DFT results

r2SCAN predicts that the Ta-Ni-Rh compound TaNiRh (I4mm) has a net magnetization of 0.00 μ_B/atom.
r2SCAN gives CoPd (R-3m) a bulk modulus K of 173 GPa.
r2SCAN predicts that the (213) surface of Rh2HfSn (I4/mmm) has a WF of 4.43 eV.
r2SCAN+rVV10 gives KTh2O2 (potassium thorium oxide) (I4/mmm) a bulk modulus K of 24 GPa.
r2SCAN gives K9HC13O(OH)8 (P-1) a heat of formation of -0.93 eV/atom.
PBEsol gives LiCu4Sb (lithium copper antimonide) (F-43m) a net magnetization of 0.00 μ_B/atom.
r2SCAN+U+rVV10 gives CuNiTeSe3O10 (P1) a bulk modulus K of 37 GPa.
HSE06 predicts that OsSiS (P2_1/c) has a calculated bandgap energy of 1.32 eV.
r2SCAN gives the (110) surface of Mn7Si2B6 (I-4m2) a surface energy of 2.18 J m⁻².
r2SCAN gives a (211) slab of Fe2AlSi (iron aluminum silicide) (Fm-3m) a surface energy of 2.05 J m⁻².
r2SCAN predicts that NaNb2O4 (sodium niobium oxide) (Pmmn) has a heat of formation of -2.56 eV/atom.
r2SCAN gives Zr2GeSiTe2 (P-4m2) a heat of formation of -0.89 eV/atom.